the reaction SiH3Cl* → SiH3* + Cl* on Si-terminated NbSi2(10-12) precovered with 16.3 F per nm², 1.53 nm² cell by rev-vdW-DF2 (remark: the layer has a lower arrangement that the search missed; the barrier may be too high, as the path starts above the reactants' lowest state; the saddle has no imaginary mode on a rigid slab; the surface itself rearranges; the layer rearranges into a higher form than its reference, and a lower one may exist; may include a further rebuilding of the surface) -> Si-Cl distance in the transition state (breaking bond) 2.72 Å, net Bader charge on the adsorbate in the transition state -0.30 e, zero-point correction to the forward barrier 0.03 eV
bond scission in adsorbed SiCl2CH3 yielding SiClCH3* + Cl* on the Si/Ti-terminated (131) plane of the C54 polymorph of TiSi2 (Miller indices for a < b < c) by rev-vdW-DF2 -> Si-Cl distance in the transition state (breaking bond) 2.76 Å, magnitude of the transition state's imaginary frequency (rigid slab) 109 cm-1, net Bader charge on the adsorbate in the transition state -0.85 e, zero-point correction to the forward barrier -0.02 eV
*SiCl2OCH(CH3)2 → *SiClOCH(CH3)2 + *Cl on the Si/Ti-terminated Ti5Si3(0001) facet by rev-vdW-DF2 (remark: the program warned about an electronic state; further bonds break past the saddle) -> Si-Cl distance in the transition state (breaking bond) 3.42 Å, magnitude of the transition state's imaginary frequency (rigid slab) 40 cm-1, net Bader charge on the adsorbate in the transition state -1.12 e, zero-point correction to the forward barrier -0.03 eV